r2SCAN+D3(BJ) gives TiMoS4 (R3m, no. 160) (remark: without LO-TO splitting) a highest optical phonon frequency at Γ of 455 cm^-1. GGA-PBEsol gives Sc6In2CN (Fm-3m, no. 225) a longitudinal sound speed in the polycrystalline material of 6.819 km/s, a v_t (polycrystal) of 4.253 km/s and a Debye temperature from elastic wave velocities of 535.3 K.